Pb4HgSTe4 (R3m) | PBEsol | theoretical direct gap E_g,dir: 0.704 eV